| Formula | Case | Functional | Remark | Result |
|---|---|---|---|---|
| hydroxylated (0001) surface of α-Al2O3 with a bridging OH density of 15.3 nm⁻² | surface O atom (bonded to H and 2 Al, and to Ti of the adsorbate; donating 2 H bonds to O; level with the adsorbate-free surface's top heavy atom; O-Al 1.86 to 2.02 Å, O-adsorbate Ti 2.20 Å) beside the adsorbed product of the step O-H* + TiCl4 → O-TiCl3* + HCl, at a coverage of 0.73/nm² | r2SCAN ΔSCF on r2SCAN+rVV10 geometries | its lab check passed, but had no case like this; the product may have lower forms | EB(O 1s) (adsorbate-free surface E_vac = 0, calibrated to one experimental line) 535.84 eV; O 1s BE shift from the substrate signal 1.60 eV; initial-state contribution to the O 1s core-level shift relative to the substrate peak 1.24 eV; final-state component of the O 1s CLS (referenced to the substrate line) 0.36 eV |
| SiO2(101) (α-cristobalite, single SiOH: 4.9 nm⁻²) | surface O atom (bonded to Si, and to Hf of the adsorbate; 0.3 Å below the adsorbate-free surface's top heavy atom) beside the adsorbed product of the step Hf-O-H* + Sn(NMe2)4 → Hf-O-Sn(NMe2)3* + HNMe2 (earlier: HfCl4 binds at O-H and loses Cl as HCl, then H2O replaces the grafted group's Cl with OH, releasing HCl (three times)), at a coverage of 0.61/nm² | HSE06 ΔSCF on r2SCAN+rVV10 geometries | its lab check passed, but had no case like this; the product may have lower forms | EB(O 1s) (adsorbate-free surface E_vac = 0, calibrated to one experimental line) 536.70 eV; O 1s BE shift from the substrate signal -1.25 eV |
| hydroxylated (-111) surface of monoclinic HfO2 with 2.3 terminal and 2.3 bridging OH groups per nm² | surface O atom (bonded to Hf, and to Mo of the adsorbate; 0.7 Å above the adsorbate-free surface's top heavy atom) beside the adsorbed product of the step O-MoF5* + H2O → O-MoF4(OH)* + HF (earlier: MoF6 binds at O-H and loses F as HF), at a coverage of 0.76/nm² | HSE06 ΔSCF on r2SCAN+rVV10 geometries | its lab check passed, but had no case like this; the product may have lower forms; less sure, as electrons probably drifted into a level that the hole pulls down | EB(O 1s) (adsorbate-free surface E_vac = 0, calibrated to one experimental line) 537.21 eV; O 1s BE shift from the substrate signal 2.01 eV |
| Mo(110), with half a layer of O in threefold hollows (2×1) | surface O atom (bonded to 2 Mo, and to Hf of the adsorbate; 0.5 Å above the adsorbate-free surface's top heavy atom) beside the adsorbed product of the step HfCl4 → HfCl3* + Cl*, coverage 0.89 per nm² | r2SCAN ΔSCF on r2SCAN+rVV10 geometries | its lab check passed, but had no case like this; the product may have lower forms | EB(O 1s) (EF = 0, calibrated to one experimental line) 530.39 eV |
| (0001) surface of ruthenium with every fcc hollow occupied by one hydrogen atom | O atom (in C2H5O; bonded to C, and to 3 Ru of the surface) of reacted MeCHO (turned into C2H5O (with H from the slab, on Ru)), at a coverage of 0.99/nm² | RPBE ΔSCF on r2SCAN+rVV10 geometries | other products may be lower | EB(O 1s) (EF = 0, calibrated to one experimental line) 531.34 eV |
| amorphous InGaZnO4 with 6.9 OH per nm² | surface O atom (bonded to H and Zn, and to Al of the adsorbate; 1.5 Å below the adsorbate-free surface's top heavy atom) beside reacted AlEt3 (split into C4H10Al (on O) and C2H5 (on Ga)), coverage 0.86 per nm² | r2SCAN ΔSCF on r2SCAN+rVV10 geometries | its lab check passed, but had no case like this; one small patch, and a learned potential made the glass; the surface is metastable, as it has a lower form; other products may be lower | EB(O 1s) (adsorbate-free surface E_vac = 0, calibrated to one experimental line) 536.73 eV; O 1s BE shift from the substrate signal 2.18 eV; initial-state contribution to the O 1s core-level shift relative to the substrate peak 0.87 eV; final-state component of the O 1s CLS (referenced to the substrate line) 1.31 eV |
| bare Co(0001) | O atom (bonded to H and C) of intact adsorbed acetic acid, coverage 1.19 per nm² | RPBE ΔSCF on r2SCAN+rVV10 geometries | - | EB(O 1s) (EF = 0, calibrated to one experimental line) 533.60 eV |
| adsorbate-free β-Si3N4(0001) | O atom (bonded to C, and to Si of the surface; accepting an H bond from O) of intact adsorbed acetylacetone (enol), at a coverage of 0.67/nm² | r2SCAN ΔSCF on r2SCAN+rVV10 geometries | its lab check passed, but had no case like this; the surface is metastable, as it has a lower form; at best metastable, as a reacted form is lower | EB(O 1s) (adsorbate-free surface E_vac = 0, calibrated to one experimental line) 538.04 eV |
| hydroxylated β-Ga2O3(010), with 5.8 terminal OH and 5.8 bridging OH per nm² | surface O atom (bonded to 2 Ga, and to Mo of the adsorbate; 1.9 Å below the adsorbate-free surface's top heavy atom) beside the adsorbed product of the step O-H* + MoO2Cl2 → O-MoO2Cl* + HCl, coverage 0.73 per nm² | PBEsol ΔSCF on r2SCAN+rVV10 geometries | its lab check passed, but had no case like this; the product may have lower forms | EB(O 1s) (adsorbate-free surface E_vac = 0, calibrated to one experimental line) 536.32 eV; O 1s BE shift from the substrate signal 0.55 eV |
| TaC(001)/m-HfO2(001)/TaC(001) stack | O atom (bonded to 3 Hf at 2.02 to 2.38 Å and 1 Ta at 2.20 Å; 2.1 Å into the monoclinic HfO2(001) from the electrode's outer plane) in a stack | LAK ΔSCF on r2SCAN geometries | atoms' shifts narrowly missed their lab check; one small model of the interface; the oxide's binding energies are probably too high | EB(O 1s) relative to EF, calibrated to one measured peak 531.41 eV |
| bare Si(100) slab with p(2×2) dimer buckling | O atom (bonded to C and Ti; one of 2 alike) of intact adsorbed Ti(OMe)4, at a coverage of 0.85/nm² | r2SCAN ΔSCF on r2SCAN+rVV10 geometries | its lab check passed, but had no case like this; less sure, as electrons probably drifted into a level that the hole pulls down | EB(O 1s) (adsorbate-free surface E_vac = 0, calibrated to one experimental line) 536.76 eV |
| hydroxylated monoclinic ZrO2(-111), with 4.5 bridging OH per nm² | surface O atom (bonded to H and Zr; accepting an H bond from O; 0.3 Å above the adsorbate-free surface's top heavy atom) beside intact adsorbed SiMe2(NMe2)2, coverage 0.75 per nm² | PBEsol ΔSCF on r2SCAN+rVV10 geometries | its lab check passed, but had no case like this; a bond of the surface opens | EB(O 1s) (adsorbate-free surface E_vac = 0, calibrated to one experimental line) 535.46 eV; O 1s BE shift from the substrate signal 0.63 eV |